{"compound": "Ti4AgZn", "space_group": "P4/mmm", "method": "r²SCAN", "bulk modulus B0 [GPa]": 122}
{"compound": "FeP2O7", "space_group": "P21", "method": "r2SCAN+U", "energy above hull (E_hull) [meV/atom]": 96, "ρ [g/cc]": 2.81}
{"compound": "Cs4IrO4", "space_group": "C2/m", "method": "r²SCAN", "mean Ir spin magnetic moment including the spin polarization it induces [Bohr magnetons]": 3}
{"compound": "Ca2Pt2Ge", "space_group": "C2/c", "method": "r²SCAN", "elastic constant C44 [GPa]": 30.0, "elastic constant C55 [GPa]": 44.9, "elastic constant C66 [GPa]": 52.6, "elastic constant C15 [GPa]": -13.5, "elastic constant C25 [GPa]": 4.6, "elastic constant C35 [GPa]": -16.0}
{"compound": "Cu3Co3Se8", "space_group": "R-3m", "method": "r²SCAN", "reflectance at 450 nm [%]": 42, "reflectance at 550 nm [%]": 49, "reflectance at 633 nm [%]": 47, "reflectance at 650 nm [%]": 46}
{"compound": "W2Ni5Ir2", "space_group": "P-1", "method": "r²SCAN", "electronic density of states at the Fermi level N(EF) [per eV per atom]": 0.80}
{"compound": "Sr3OS2", "space_group": "C2/c", "method": "r2SCAN shifted to the HSE06 gap", "index of refraction for c-polarized light (589 nm)": 2.07, "RI at 589 nm (along b)": 2.09, "n(589 nm) for E ⊥ bc": 2.09}
{"compound": "PdSc6S4", "space_group": "Cmcm", "method": "r²SCAN", "real relative permittivity (n² − k²) at 633 nm": -5.2, "imaginary relative permittivity (2nk) at 633 nm": 10}